Crystal	Space group	Functional	Result
CaNi3Cr4O12	Im-3	r2SCAN	magnetization M 0.70 Bohr magnetons per atom
Fe3Co2Ni7	P-4m2	MEAM (force field)	bulk modulus 193 GPa